Computed values

Compound	Theory	Remark	ΔE_rxn (species adsorbed separately) [eV]
reaction Al(CH3)* → Al* + CH3* on Al-terminated Al3Ta(110)	r²SCAN+rVV10//rev-vdW-DF2	this method puts whole depositions too far uphill	0.07